hexagonal SnTaS2 (space group P6_3/mmc) was studied in r2SCAN meta-GGA, where its energy width of the hyperbolic regime equals 0.63 eV, its CIE 1976 a,b chroma equals 9, its CIE 1976 lightness (L*) equals 70, its CIE a* equals 7, its CIE b* equals 6 and its solar absorption efficiency of a flat surface equals 49 %.

Within r2SCAN meta-GGA, Ni3Si5P (space group P3m1) is found to have an energy width of the hyperbolic regime of 0.00 eV, a CIE 1976 a,b chroma of 9, a CIE 1976 lightness (L*) of 74, a CIE a* of -2, a CIE b* of -9 and a minimum ħω_p over polarizations of 4.29 eV.

Ni2HgIn9 (space group P6/mmm) was studied in r2SCAN meta-GGA, where its energy width of the hyperbolic regime equals 0.12 eV, its CIE 1976 a,b chroma equals 2, its CIE 1976 lightness (L*) equals 86, its CIE a* equals 2, its CIE b* equals -1 and its minimum ħω_p over polarizations equals 2.89 eV.

Within r2SCAN meta-GGA, cubic Y3In (space group Pm-3m) is found to have an energy width of the hyperbolic regime of 0.00 eV, a CIE 1976 a,b chroma of 14, a CIE 1976 lightness (L*) of 78, a CIE a* of 3, a CIE b* of 14 and a minimum ħω_p over polarizations of 2.73 eV.

Within r2SCAN meta-GGA, trigonal Li2CuSn2 (space group P-3m1) is found to have an energy width of the hyperbolic regime of 0.00 eV, a CIE 1976 a,b chroma of 14, a CIE 1976 lightness (L*) of 63, a CIE a* of 4, a CIE b* of -13 and a minimum ħω_p over polarizations of 5.38 eV.

Within r2SCAN meta-GGA, tetragonal CaAl4 (space group I4/mmm) is found to have an energy width of the hyperbolic regime of 0.16 eV, a CIE 1976 a,b chroma of 7, a CIE 1976 lightness (L*) of 82, a CIE a* of 2, a CIE b* of -7 and a minimum ħω_p over polarizations of 2.95 eV.

orthorhombic Pt3Sb2 (space group Ibam) was studied in r2SCAN meta-GGA, where its energy width of the hyperbolic regime equals 0.00 eV, its CIE 1976 a,b chroma equals 4, its CIE 1976 lightness (L*) equals 78, its CIE a* equals 1, its CIE b* equals 3 and its minimum ħω_p over polarizations equals 3.68 eV.

Ag4VO4 (space group I-4) was studied in r2SCAN+rVV10, where its energy width of the hyperbolic regime equals 0.59 eV, its CIE 1976 a,b chroma equals 10, its CIE 1976 lightness (L*) equals 54, its CIE a* equals 1, its CIE b* equals -10 and its minimum ħω_p over polarizations equals 1.08 eV.

orthorhombic LiCuAl2 (space group Cmmm) was studied in r2SCAN meta-GGA, where its energy width of the hyperbolic regime equals 0.00 eV, its CIE 1976 a,b chroma equals 2, its CIE 1976 lightness (L*) equals 84, its CIE a* equals 1, its CIE b* equals -2 and its minimum ħω_p over polarizations equals 2.51 eV.

orthorhombic Nb2BN (space group Cmcm) was studied in r2SCAN meta-GGA, where its energy width of the hyperbolic regime equals 0.00 eV, its CIE 1976 a,b chroma equals 3, its CIE 1976 lightness (L*) equals 74, its CIE a* equals 3, its CIE b* equals 1 and its minimum ħω_p over polarizations equals 3.12 eV.

Within r2SCAN meta-GGA, tetragonal MgPdSn (space group P4/nmm) is found to have an energy width of the hyperbolic regime of 0.00 eV, a CIE 1976 a,b chroma of 29, a CIE 1976 lightness (L*) of 79, a CIE a* of 3, a CIE b* of 29 and a minimum ħω_p over polarizations of 5.87 eV.

trigonal BeAs9 (space group P3m1) was studied in r2SCAN meta-GGA, where its energy width of the hyperbolic regime equals 0.00 eV, its CIE 1976 a,b chroma equals 2, its CIE 1976 lightness (L*) equals 72, its CIE a* equals -1, its CIE b* equals -2 and its minimum ħω_p over polarizations equals 1.51 eV.

Within r2SCAN meta-GGA, BaCuIn6 (space group P4/mmm) is found to have an energy width of the hyperbolic regime of 0.00 eV, a CIE 1976 a,b chroma of 2, a CIE 1976 lightness (L*) of 83, a CIE a* of 1, a CIE b* of -2 and a minimum ħω_p over polarizations of 3.59 eV.

Within r2SCAN meta-GGA, tetragonal Mg2Ga (space group I4_1/amd) is found to have an energy width of the hyperbolic regime of 0.00 eV, a CIE 1976 a,b chroma of 1, a CIE 1976 lightness (L*) of 93, a CIE a* of 0.00, a CIE b* of 0.00 and a minimum ħω_p over polarizations of 5.33 eV.

Mg3NiPt2Sn3 (space group P-62m) was studied in r2SCAN meta-GGA, where its energy width of the hyperbolic regime equals 0.00 eV, its CIE 1976 a,b chroma equals 3, its CIE 1976 lightness (L*) equals 80, its CIE a* equals -3, its CIE b* equals 2 and its minimum ħω_p over polarizations equals 4.80 eV.

CaGeB (space group P-6m2) was studied in r2SCAN meta-GGA, where its energy width of the hyperbolic regime equals 0.11 eV, its CIE 1976 a,b chroma equals 5, its CIE 1976 lightness (L*) equals 55, its CIE a* equals 2, its CIE b* equals -4 and its minimum ħω_p over polarizations equals 4.05 eV.

Within r2SCAN meta-GGA, orthorhombic LiIrB (space group Fddd) is found to have an energy width of the hyperbolic regime of 0.00 eV, a CIE 1976 a,b chroma of 1, a CIE 1976 lightness (L*) of 73, a CIE a* of 1, a CIE b* of 1 and a minimum ħω_p over polarizations of 1.47 eV.

Within r2SCAN meta-GGA, tetragonal CaPd2Si2 (space group I4/mmm) is found to have an energy width of the hyperbolic regime of 0.00 eV, a CIE 1976 lightness (L*) of 81, a minimum ħω_p over polarizations of 5.19 eV, a plasmonic quality factor −ε1/ε2 at 800 nm of 0.81, a reflectivity R(λ = 800 nm) of 70 % and a light transmittance τv of a layer of thickness 10 nm under daylight illumination of 44 %.

tetragonal SrAl7P (space group I4mm) was studied in r2SCAN meta-GGA, where its energy width of the hyperbolic regime equals 0.00 eV, its CIE 1976 a,b chroma equals 1, its CIE 1976 lightness (L*) equals 87, its CIE a* equals 0.00, its CIE b* equals -1 and its minimum ħω_p over polarizations equals 3.19 eV.

Within r2SCAN meta-GGA, hexagonal Au2CdIn2 (space group P6_3/mmc) is found to have an energy width of the hyperbolic regime of 0.00 eV, a CIE 1976 a,b chroma of 1, a CIE 1976 lightness (L*) of 91, a CIE a* of -1, a CIE b* of -1 and a minimum ħω_p over polarizations of 7.03 eV.

Nb2In7C (space group R3m) was studied in r2SCAN meta-GGA, where its energy width of the hyperbolic regime equals 0.00 eV, its CIE 1976 a,b chroma equals 2, its CIE 1976 lightness (L*) equals 91, its CIE a* equals -2, its CIE b* equals 1 and its minimum ħω_p over polarizations equals 3.21 eV.

cubic PdTl2 (space group Fm-3m) was studied in r2SCAN meta-GGA, where its energy width of the hyperbolic regime equals 0.00 eV, its CIE 1976 a,b chroma equals 11, its CIE 1976 lightness (L*) equals 90, its CIE a* equals -1, its CIE b* equals 11 and its minimum ħω_p over polarizations equals 7.04 eV.

NaTl2Bi (space group Fm-3m) was studied in r2SCAN meta-GGA, where its energy width of the hyperbolic regime equals 0.00 eV, its CIE 1976 a,b chroma equals 7, its CIE 1976 lightness (L*) equals 82, its CIE a* equals -1, its CIE b* equals -7 and its minimum ħω_p over polarizations equals 1.71 eV.

Within r2SCAN meta-GGA, tetragonal Be2AlB2 (space group I4/mmm) is found to have an energy width of the hyperbolic regime of 0.00 eV, a CIE 1976 a,b chroma of 16, a CIE 1976 lightness (L*) of 73, a CIE a* of 13, a CIE b* of 9 and a minimum ħω_p over polarizations of 7.39 eV.